r²SCAN+rVV10 shifted to the HSE06 gap predicts that SrSeO3 (space group P21/c) has a refractive index n (λ → ∞) of 1.85, a high-frequency dielectric constant ε_∞ of 3.43, an index of refraction n for 589 nm light of 1.88, a Δn(λ → ∞) of 0.100, a 589 nm birefringence of 0.106 and a constringence of 41.
r²SCAN+rVV10 shifted to the HSE06 gap predicts that SbI₃Br₂Cl₆ (space group P1̄, #2) has a refractive index n (λ → ∞) of 2.18, a high-frequency dielectric constant ε_∞ of 4.74, an index of refraction n for 589 nm light of 2.43, a Δn(λ → ∞) of 0.617, a 589 nm birefringence of 0.871 and a photon energy at which the direct absorption coefficient reaches 1 μm⁻¹ of 2.19 eV.
r²SCAN+rVV10 shifted to the HSE06 gap gives CaHg2Cl6 (space group P-1) a refractive index n (λ → ∞) of 1.85, a high-frequency dielectric constant ε_∞ of 3.43, an index of refraction n for 589 nm light of 1.89, a Δn(λ → ∞) of 0.196, a 589 nm birefringence of 0.215 and a constringence of 29.
r²SCAN+rVV10 shifted to the HSE06 gap predicts that ZrTiS6 (space group Pm) has a refractive index n (λ → ∞) of 2.90, a high-frequency dielectric constant ε_∞ of 8.40, an index of refraction n for 589 nm light of 3.41, a Δn(λ → ∞) of 0.316, a 589 nm birefringence of 0.813 and a photon energy at which the direct absorption coefficient reaches 1 μm⁻¹ of 1.68 eV.
r²SCAN+rVV10 shifted to the HSE06 gap gives Rb₂AsHCl₆ (space group Cm, #8) a refractive index n (λ → ∞) of 1.86, a high-frequency dielectric constant ε_∞ of 3.45, an index of refraction n for 589 nm light of 1.91, a Δn(λ → ∞) of 0.101, a 589 nm birefringence of 0.111 and a constringence of 22.
r²SCAN shifted to the HSE06 gap gives Ca₃C₃Se (space group P3m1, #156) a refractive index n (λ → ∞) of 2.33, a high-frequency dielectric constant ε_∞ of 5.42, an index of refraction n for 589 nm light of 2.66, a Δn(λ → ∞) of 0.584, a 589 nm birefringence of 0.853 and a photon energy at which the direct absorption coefficient reaches 1 μm⁻¹ of 2.31 eV.
r²SCAN shifted to the HSE06 gap predicts that BaNb₂O₃(PO₄)₂ (space group R3̄c, #167) has a refractive index n (λ → ∞) of 1.91, a high-frequency dielectric constant ε_∞ of 3.67, an index of refraction n for 589 nm light of 1.96, a Δn(λ → ∞) of 0.004, a 589 nm birefringence of 0.009 and a constringence of 25.
r²SCAN+rVV10 shifted to the HSE06 gap predicts that HgF (space group I4/mmm) has a refractive index n (λ → ∞) of 2.14, a high-frequency dielectric constant ε_∞ of 4.60, an index of refraction n for 589 nm light of 2.24, a Δn(λ → ∞) of 0.376, a 589 nm birefringence of 0.459 and a photon energy at which the direct absorption coefficient reaches 1 μm⁻¹ of 3.64 eV.
r²SCAN shifted to the HSE06 gap predicts that NiAs-type magnesium selenide (space group P6₃/mmc, #194) has a refractive index n (λ → ∞) of 2.43, a high-frequency dielectric constant ε_∞ of 5.92, an index of refraction n for 589 nm light of 2.56, a Δn(λ → ∞) of 0.010, a 589 nm birefringence of 0.009 and a constringence of 16. As measured, MgSe (phase not stated) has a refractive index of 2.44 (at 589 nm). As measured, MgSe (rock-salt, Fm-3m) has an electronic permittivity of 5.95.
r²SCAN shifted to the HSE06 gap predicts that yttrium selenide fluoride (YSeF) (space group P4/nmm, #129) has a refractive index n (λ → ∞) of 2.48, a high-frequency dielectric constant ε_∞ of 6.15, an index of refraction n for 589 nm light of 2.68, a Δn(λ → ∞) of 0.223, a 589 nm birefringence of 0.348 and a photon energy at which the direct absorption coefficient reaches 1 μm⁻¹ of 2.22 eV.
r²SCAN shifted to the HSE06 gap gives double perovskite LiSm₂IrO₆ a refractive index n (λ → ∞) of 2.55, a high-frequency dielectric constant ε_∞ of 6.49, an index of refraction n for 589 nm light of 2.32, a Δn(λ → ∞) of 0.234, a 589 nm birefringence of 0.920 and a photon energy at which the direct absorption coefficient reaches 1 μm⁻¹ of 1.60 eV.
r²SCAN shifted to the HSE06 gap predicts that AgMo₂SbO₈ (space group I4̄, #82) has a refractive index n (λ → ∞) of 2.47, a high-frequency dielectric constant ε_∞ of 6.10, an index of refraction n for 589 nm light of 2.63, a Δn(λ → ∞) of 0.152, a 589 nm birefringence of 0.210 and a constringence of 11.
r²SCAN shifted to the HSE06 gap predicts that Ra₂AlCmO₅ (space group P2₁/m, #11) has a refractive index n (λ → ∞) of 1.92, a high-frequency dielectric constant ε_∞ of 3.70, an index of refraction n for 589 nm light of 1.96, a Δn(λ → ∞) of 0.039, a 589 nm birefringence of 0.042 and a constringence of 39.
r²SCAN shifted to the HSE06 gap gives TlCr₃V₂S₈ (space group Cm, #8) a refractive index n (λ → ∞) of 3.05, a high-frequency dielectric constant ε_∞ of 9.32, an index of refraction n for 589 nm light of 3.66, a Δn(λ → ∞) of 0.148, a 589 nm birefringence of 0.706 and a photon energy at which the direct absorption coefficient reaches 1 μm⁻¹ of 1.79 eV.
r²SCAN+rVV10 shifted to the HSE06 gap predicts that NbF5 (space group Pnma) has a refractive index n (λ → ∞) of 1.55, a high-frequency dielectric constant ε_∞ of 2.42, an index of refraction n for 589 nm light of 1.57, a Δn(λ → ∞) of 0.020, a 589 nm birefringence of 0.021 and a constringence of 53.
r²SCAN shifted to the HSE06 gap gives GdTb(PO₄)₂ (space group I4̄m2, #119) a refractive index n (λ → ∞) of 1.69, a high-frequency dielectric constant ε_∞ of 2.87, an index of refraction n for 589 nm light of 1.70, a Δn(λ → ∞) of 0.067, a 589 nm birefringence of 0.069 and a constringence of 90.
r²SCAN+rVV10 shifted to the HSE06 gap predicts that C₂H₂CdClN₃ (space group C2/c, #15) has a refractive index n (λ → ∞) of 1.80, a high-frequency dielectric constant ε_∞ of 3.25, an index of refraction n for 589 nm light of 1.83, a Δn(λ → ∞) of 0.035, a 589 nm birefringence of 0.035 and a constringence of 36.
r²SCAN+rVV10 shifted to the HSE06 gap gives CuAsO₄ (space group C2/m, #12) a refractive index n (λ → ∞) of 2.46, a high-frequency dielectric constant ε_∞ of 6.05, an index of refraction n for 589 nm light of 2.82, a Δn(λ → ∞) of 0.915, a 589 nm birefringence of 1.305 and a photon energy at which the direct absorption coefficient reaches 1 μm⁻¹ of 2.59 eV.
r²SCAN+rVV10 shifted to the HSE06 gap predicts that K2LaCeTe4 (space group P2/m) has a refractive index n (λ → ∞) of 2.31, a high-frequency dielectric constant ε_∞ of 5.32, an index of refraction n for 589 nm light of 2.46, a Δn(λ → ∞) of 0.136, a 589 nm birefringence of 0.189 and a photon energy at which the direct absorption coefficient reaches 1 μm⁻¹ of 3.22 eV.
r²SCAN+rVV10 shifted to the HSE06 gap gives C₁₄H₁₁NO₄S (space group P1̄, #2) a refractive index n (λ → ∞) of 1.77, a high-frequency dielectric constant ε_∞ of 3.12, an index of refraction n for 589 nm light of 1.81, a Δn(λ → ∞) of 0.226, a 589 nm birefringence of 0.258 and a constringence of 22.
r²SCAN+U shifted to the HSE06 gap predicts that KNiAsF6 (space group P3) has a refractive index n (λ → ∞) of 1.54, a high-frequency dielectric constant ε_∞ of 2.37, an index of refraction n for 589 nm light of 1.56, a Δn(λ → ∞) of 0.066, a 589 nm birefringence of 0.072 and a constringence of 45.
r²SCAN+rVV10 shifted to the HSE06 gap predicts that Bi₄Po₃S₃ (space group R3m, #160) has a refractive index n (λ → ∞) of 4.82, a high-frequency dielectric constant ε_∞ of 23.2, an index of refraction n for 589 nm light of 5.53, a Δn(λ → ∞) of 0.436, a 589 nm birefringence of 0.427 and a photon energy at which the direct absorption coefficient reaches 1 μm⁻¹ of 0.53 eV.
r²SCAN shifted to the HSE06 gap predicts that CeZnF₆ (space group R3̄, #148) has a refractive index n (λ → ∞) of 1.56, a high-frequency dielectric constant ε_∞ of 2.44, an index of refraction n for 589 nm light of 1.59, a Δn(λ → ∞) of 0.013, a 589 nm birefringence of 0.015 and a constringence of 31.
r²SCAN+U+rVV10 shifted to the HSE06 gap predicts that FeBrCl (space group Cmc2₁, #36) has a refractive index n (λ → ∞) of 1.97, a high-frequency dielectric constant ε_∞ of 3.87, an index of refraction n for 589 nm light of 2.02, a Δn(λ → ∞) of 0.092, a 589 nm birefringence of 0.110 and a constringence of 23.